DFT results

When PbPd<sub>3</sub> (space group Pm-3m, no. 221) is calculated with r2SCAN, the root-mean-square Fermi velocity is 3.54 10⁵ m/s and the ratio of the middle to the lowest plasma frequency is 1.0.